First-principles data

rhombohedral InLi (space group R-3m, rhombohedral)
functional: optB88-vdW
average DOS within approximately ±0.2 eV of the Fermi level: 0.513 states/eV per atom
relative energy E_rel (reference: Fd-3m structure): 85.50 meV atom⁻¹

cubic AgLi2Sn (space group Fm-3m, cubic)
functional: LDA
average DOS within approximately ±0.2 eV of the Fermi level: 0.271 states/eV per atom
avg. Fermi velocity vF: 11.14 10⁵ m/s
arithmetic mean of the Voigt and Reuss shear moduli: 22.67 GPa
polycrystalline Young's modulus (Hill): 59.83 GPa
elastic tensor component C11: 62.75 GPa
elastic tensor component C12: 51.49 GPa

orthorhombic CoNiSi2 (space group Pmn21, orthorhombic), (001) plane strained biaxially by +1%
functional: r2SCAN
average DOS within approximately ±0.2 eV of the Fermi level: 0.311 states/eV per atom

hexagonal NNb (space group P63mc, hexagonal)
functional: PBE
average DOS within approximately ±0.2 eV of the Fermi level: 0.300 states/eV per atom
avg. Fermi velocity vF: 3.247 10⁵ m/s
E − E(WC-type): 380.7 meV atom⁻¹

tetragonal LiNPb (space group P42/mmc, tetragonal), under 3 GPa
functional: r2SCAN+rVV10
average DOS within approximately ±0.2 eV of the Fermi level: 0.221 states/eV per atom

tetragonal BiO4Sb (space group P-4m2, tetragonal), under 4 GPa
functional: PBE
remark: doubtful
average DOS within approximately ±0.2 eV of the Fermi level: 0.223 states/eV per atom

Ni3ZnN (space group Pm-3m)
functional: PBE
average DOS within approximately ±0.2 eV of the Fermi level: 0.675 states/eV per atom

NbWO5 (space group I4mm)
functional: rSCAN
average DOS within approximately ±0.2 eV of the Fermi level: 0.272 states/eV per atom

Ta2TiC3 (space group Immm)
functional: PBE
average DOS within approximately ±0.2 eV of the Fermi level: 0.310 states/eV per atom

delta-NV
functional: MS2
average DOS within approximately ±0.2 eV of the Fermi level: 0.793 states/eV per atom
avg. Fermi velocity vF: 4.259 10⁵ m/s

C11b Si2W, (100) plane strained biaxially by -0.5%
functional: PBEsol
average DOS within approximately ±0.2 eV of the Fermi level: 0.082 states/eV per atom
energy relative to the unstrained structure: 1.256 meV atom⁻¹
average in-plane stress (tensile positive): -2.772 GPa

half-Heusler ErNiSb
functional: PBEsol
average DOS within approximately ±0.2 eV of the Fermi level: 5.537 states/eV per atom
avg. Fermi velocity vF: 0.360 10⁵ m/s
spin polarization around the Fermi energy: -95.55 %
largest atomic spin magnetic moment: 2.615 μ_B